| Compound | Symmetry | System | Theory | Remark | Result |
|---|---|---|---|---|---|
| K3ErSi3O8(OH)2 | Pnma | K vacancy, site 8d at 0.14 0.02 0.41 | r2SCAN with HSE06 band edges | further charges may be stable | ZPL of the conduction-band-to-defect transition (initial charge state 0) 4.81 eV; relaxation energy E$_{rel}$ (electron capture, initial charge 0) 1.57 eV; mean phonon energy E$_{ph}$ for capture of an electron by the 0 charge state 81 meV; classical nonradiative multiphonon (NMP) barrier for electron capture in charge state 0 1.67 eV; peak emission energy E$_{em}$ for electron capture at charge 0 (if radiative) 3.24 eV; photoluminescence linewidth at 300 K for recombination of a conduction-band electron with the defect in charge state 0 0.87 eV |
| K$_{4}$HgAs$_{2}$ | R$\bar{3}$m | (10$\bar{1}$1)-oriented surface, terminated by K over K and As, from the bulk band edges | hybrid DFT (HSE06) | - | VBM depth below vacuum 2.6 eV |
| Li2(OH)I | Pnma | self-trapped hole | DFT (r2SCAN) | - | polaron stabilization energy 0.71 eV; energy level above the valence band maximum 2.13 eV; lattice deformation energy 1.42 eV; activation energy for hopping 0.19 eV |
| alpha-alumina | R$\bar{3}$c | hafnium incorporated on the aluminum sublattice next to germanium incorporated on the aluminum sublattice | DFT (r2SCAN) | some electrons of Ge_Al–Hf_Al(-4) may be the host's own; Ge_Al–Hf_Al(-4) may not be converged; the host may rearrange around Ge_Al–Hf_Al(-4) | metastable E(4-/3-) - E$_{VBM}$ 7.18 eV |
| HfGeO4 | I41/a | interstitial H | hybrid DFT (HSE06) | - | E(-/+) - E$_{VBM}$ 4.46 eV; E$_{CBM}$ - E(-/+) 1.79 eV |
| cubic scandium oxide | Ia$\bar{3}$ | scandium monovacancy next to silicon incorporated on the scandium sublattice | PBE0 | the host may rearrange around Si_Sc–v_Sc(+3); the host may rearrange around v_Sc(+2); a lower state of v_Sc(+2) may be missing | E$_{bind}$ (Si$_{Sc}^{•}$ + V$_{Sc}^{••}$ ⇌ (Si$_{Sc}$-V$_{Sc}$)$^{•••}$, isolated defects minus complex) 0.87 eV |
| Ag$_{2}$ZnGeSe$_{4}$ | I$\bar{4}$ | interstitial hydrogen atom, at the defect's most favorable μ limit | r2SCAN with HSE06 band edges | - | charge-state +1 formation energy (E$_{F}$ at the VB maximum) 0.73 eV; charge-state -1 formation energy (E$_{F}$ at the VB maximum) 3.01 eV |
| Cu$_{2}$CdSiSe$_{2}$S$_{2}$ | C2 | magnesium incorporated on the copper sublattice | hybrid DFT (HSE06) | - | E(0/+) - E$_{VBM}$ 1.84 eV; E$_{CBM}$ - E(0/+) 0.02 eV |